First-principles data

GW (G₀W₀@PBE) run on SrHBr (strontium hydride bromide) (space group P4/nmm) finished: calculated band gap = 5.63 eV
HSE06 run on ordered Cd2MnSe1.5Te1.5 (space group Pm), (001)-plane biaxial strain: -2.4% finished: calculated band gap = 1.22 eV
mBJ run on MgInAlO4 (space group R3m), at 4.5 GPa finished: calculated band gap = 4.80 eV
rev-vdW-DF2 run on ordered Ge0.25Si0.75O2 (space group C2), (001)-plane biaxial strain: -2.25% finished: calculated band gap = 4.83 eV
HSE06@PBE run on MgCdHgSe3 (space group P3m1) finished: calculated band gap = 1.09 eV
WC run on TaVO5 (space group P21/m) finished: calculated band gap = 1.57 eV
HSE06 run on Hf3GeO8 (space group P-4m2) finished: calculated band gap = 2.49 eV
PBEsol run on anatase-type zirconia (space group I41/amd) finished: calculated band gap = 3.89 eV [experiment: ZrO2 (phase not stated): band gap = 5.8 eV]
PBE run on CoNi3Si8 (space group Cmmm), uniaxial strain ε = -1% along [001] finished: calculated band gap = 0.00 eV
HSE06 run on ScBiSe2Te, sheet finished: calculated band gap = 2.06 eV
HSE06@PBE run on Mg6CdZnO8 (space group P2/m), +0.5% biaxial strain in the (010) plane finished: calculated band gap = 4.34 eV
HSE06@PBE run on K4InTaCl12 (space group R-3m), (0001)-plane biaxial strain: +1.5% finished: calculated band gap = 3.33 eV
LDA run on Sn2Si2CGe3 (space group Cmm2) finished: calculated band gap = 0.00 eV
HSE06 run on 4H-ZnS (space group P63mc), -2.25% biaxial strain in the (0001) plane finished: calculated band gap = 3.22 eV [experiment: unstrained ZnS (4H, P63mc): band gap = 3.85 eV]
LDA run on NbMo2ReS8 (space group P3m1), +3% biaxial strain in the (0001) plane finished: calculated band gap = 0.00 eV
PBE run on AlSbO4 (aluminum antimonate) (space group P3121) finished: calculated band gap = 2.71 eV